{"compound": "the aqueous cleavage of the In-O bond of In(OH)2(H2O)-OIn(OH)2(H2O) (a cluster model of In2O3) by water (helped by NH3)", "system": "3 further explicit waters, etchant at 1 mol/L, hydrolysis", "method": "B3LYP-D4/C-PCM", "remark": "this method missed its lab check; the metal has fewer neighbors than in many solids, so may react far more easily than its film; the metal may hold too few waters; ωB97M-V's barriers on metals are below measured ones; forms with a further bridge, which can be much lower, were left out", "Gibbs energy rise at 25 °C (between the two points that set ωB97M-V's barrier) [kJ/mol]": 32.3}
{"compound": "breaking of the germanium–germanium bond in Ge(GeH3)(OH)2-GeH3 (a molecular model of germanium) by NH3-assisted reaction with liquid water", "system": "3 further explicit waters, etchant at 1 mol/L, associative path", "method": "B3LYP-D4/C-PCM", "remark": "this method missed its lab check; ωB97M-V's barriers for Ge and SiGe are far above those from measured etch rates", "Gibbs energy rise at 25 °C (between the two points that set ωB97M-V's barrier) [kJ/mol]": 102.1}
{"compound": "aqueous cleavage of the Si-O bond of Si(OH)F2-OH by OH⁻", "system": "3 further explicit waters, etchant at 1 mol/L, associative path", "method": "B3LYP-D4/C-PCM", "remark": "this method missed its lab check", "Gibbs energy rise at 25 °C (between the two points that set ωB97M-V's barrier) [kJ/mol]": 64.4}
{"compound": "aqueous cleavage of the Sb-O bond of Sb(OH)2-OSb(OH)2 (a cluster model of the native oxide of a III-V compound of Sb) by F⁻", "system": "3 further explicit waters, etchant at 1 mol/L, associative path", "method": "B3LYP-D4/C-PCM", "remark": "this method missed its lab check", "Gibbs energy rise at 25 °C (between the two points that set ωB97M-V's barrier) [kJ/mol]": 56.3}
{"compound": "the aqueous cleavage of the Si-O bond of SiF3-OSi(OH)3 (a cluster model of SiO2) by HCl", "system": "3 further explicit waters, etchant at 1 mol/L, its parts already together, associative path", "method": "B3LYP-D4/C-PCM", "remark": "this method missed its lab check", "Gibbs energy rise at 25 °C (between the two points that set ωB97M-V's barrier) [kJ/mol]": 66.4}
{"compound": "aqueous Ga-N scission with H3PO4 as the etching species (Ga(OH)2(H2O)-NHGa(OH)2(H2O) cluster for GaN)", "system": "3 further explicit waters, etchant at 1 mol/L, a path on which the metal first binds the new group", "method": "B3LYP-D4/C-PCM", "remark": "this method missed its lab check; the metal has fewer neighbors than in many solids, so may react far more easily than its film; the metal may hold too few waters; ωB97M-V's barriers on metals are below measured ones; forms with a further bridge, which can be much lower, were left out", "Gibbs energy rise at 25 °C (between the two points that set ωB97M-V's barrier) [kJ/mol]": 70.1}
{"compound": "Ge-N cleavage by aqueous OH⁻ etchant on surface-oxidized Ge nitride (surface cluster model Ge(OH)3-NH2)", "system": "3 further explicit waters, etchant at 1 mol/L, associative path", "method": "B3LYP-D4/C-PCM", "remark": "this method missed its lab check", "Gibbs energy rise at 25 °C (between the two points that set ωB97M-V's barrier) [kJ/mol]": 36.4}
{"compound": "aqueous cleavage of the Si-O bond of Si(OH)3-OH by HO2⁻ (keeping its O-O bond)", "system": "3 further explicit waters, etchant at 1 mol/L, associative path", "method": "B3LYP-D4/C-PCM", "remark": "this method missed its lab check", "Gibbs energy rise at 25 °C (between the two points that set ωB97M-V's barrier) [kJ/mol]": 72.6}